First-principles data

tetragonal MoNi8(100) (I4/mmm, no. 139), 3.7 Å film by DFT (PBEsol) -> net moment 0.37 μB/atom
Zr3Co2Au (P4/mmm) by MS2 -> net moment 0.42 μB/atom
orthorhombic CFe2SiU(100) (Cmcm, no. 63), 7.3 Å film by r2SCAN meta-GGA (remark: doubtful: the cells may be in different spin or electronic states, so their differences needn't come from the stated change) -> net moment 0.38 μB/atom
tetragonal Cu2Mn2N (P4/mmm, no. 123) by DFT (PBEsol) -> net moment 1.23 μB/atom
tetragonal Co5MnZn2 (I4/mmm, no. 139) by DFT (PBEsol) -> net moment 1.12 μB/atom
In5Ti2, (100) surface slab, about 10 Å thick, with Cd for the outermost In by r2SCAN meta-GGA -> net moment 0.40 μB/atom
rhombohedral CoNi4Pt2 (R3m, no. 160) by r2SCAN+rVV10 -> net moment 0.82 μB/atom
trigonal NiTi (P31m, no. 157) by r2SCAN meta-GGA -> net moment 0.20 μB/atom
tetragonal GeNi3Rh4(100) (I4/mmm, no. 139), 5.7 Å film by DFT (PBEsol) -> net moment 0.26 μB/atom
α-dicobalt silicide by DFT-LDA -> net moment 0.12 μB/atom
Br6Cs2Mn, (111) surface slab, about 12 Å thick (on the ordered crystal's own axes), with Rb for the outermost Cs by HSE06 hybrid DFT -> net moment 0.33 μB/atom
FePt5Zn4 (P4/mmm), (110) surface, 4.0 Å film by r2SCAN+rVV10 -> net moment 0.37 μB/atom
rhombohedral O4PuSr(11-20) (R-3m, no. 166), 7.8 Å film by r2SCAN meta-GGA -> net moment 0.33 μB/atom
rhombohedral AgNiPt2(11-20) (R-3m, no. 166), 8.2 Å film by r2SCAN+rVV10 -> net moment 0.45 μB/atom
cubic F6MoNa (Fm-3m, no. 225) by DFT (PBEsol) -> net moment 0.12 μB/atom
BiBrMnSe2, (001) surface slab, about 13 Å thick, with In for the outermost Bi by HSE06 hybrid DFT -> net moment 0.80 μB/atom
orthorhombic PtU(001) (Cmcm, no. 63), 7.9 Å film by DFT-LDA -> net moment 0.66 μB/atom
cubic MnTa(110) (Pm-3m, no. 221), 6.4 Å film by r2SCAN+rVV10 -> net moment 0.61 μB/atom
tetragonal AgTbTe2 (P-421m, no. 113) by r2SCAN meta-GGA (remark: not the ground state) -> net moment 1.50 μB/atom
tetragonal CoCuNi (P4/nmm, no. 129) by r2SCAN meta-GGA -> net moment 0.79 μB/atom
hexagonal BCo6Si2 (P-62m, no. 189) by DFT-LDA -> net moment 0.34 μB/atom
triclinic CuGd3O6(110) (P-1, no. 2), 5.9 Å film by r2SCAN meta-GGA -> net moment 2.10 μB/atom
trigonal Cl6CrCsV (P312, no. 149) by r2SCAN meta-GGA -> net moment 0.67 μB/atom
tetragonal HfMn2Nb (P4/mmm, no. 123) by r2SCAN meta-GGA -> net moment 0.13 μB/atom